First-principles data

| compound | space group | functional | net magnetic moment μ [μB per atom] |
|---|---|---|---|
| BaMgTe2O6 | R-3, no. 148 | r2SCAN | 0.00 |